CrFeO3 [R32, rhombohedral]
functional: PET-OMat-S (machine-learned potential)
remark: without LO-TO splitting
ω_max(Γ): 638 1/cm